## trigonal PtSrTeO<sub>6</sub> (P312), (11-20) face, d<sub>slab</sub> = 7.9 Å
HISS results
remark: doubtful: it includes the strain energy of another functional's geometry
surface formation energy: 1.73 J/m²

## hexagonal Mn<sub>6</sub>Ge<sub>2</sub>P (P-62m)
HSEsol results
theoretical band gap: 0.00 eV

## monoclinic silver zinc gallium selenide AgZnGaSe<sub>3</sub> (Cm), (010) face, d<sub>slab</sub> = 6.0 Å
HSE06 hybrid DFT results
CBM depth below vacuum: 3.71 eV

## monoclinic calcium lanthanum silver telluride CaLaAgTe<sub>3</sub> (P2<sub>1</sub>/m), (001) face, d<sub>slab</sub> = 9.5 Å
DFT-LDA results
theoretical lowest direct bandgap: 0.740 eV

## orthorhombic intermetallic La<sub>5</sub>YIn<sub>6</sub> (Immm), (010) face, d<sub>slab</sub> = 7.7 Å
MS-PBEl results
workfunction: 3.50 eV

## MoNi2Zn, (110) film, about 7 Å thick
HISS results
workfunction: 4.36 eV

## hexagonal magnesium yttrium platinum silicide Mg<sub>3</sub>Y<sub>3</sub>PtSi<sub>2</sub> (P-62m), (10-10) face, d<sub>slab</sub> = 18.6 Å
HISS+SOC results
remark: doubtful: it includes the strain energy of another functional's geometry
surface formation energy: 1.40 J/m²

## intermetallic Ti<sub>3</sub>Mo<sub>2</sub>Zn, film, in (101) orientation,, approx. thickness: 9 Å, orientation: {310} (parent cubic basis), substitution: Nb for outermost Ti
HSE06 hybrid DFT results
D(E) averaged from about 0.2 eV below to about 0.2 eV above E<sub>F</sub>: 0.725 states/eV per atom